Simulation summary

bare Cu(111) surface, reaction OctSH → SH* + C8H17* (OctSH = 1-octanethiol), simulation cell cross-section 1.48 nm² | RPBE//r2SCAN+rVV10 (remark: not checked against measurements) | reaction energy (from the separated reactants to the adsorbed products): 1.01 eV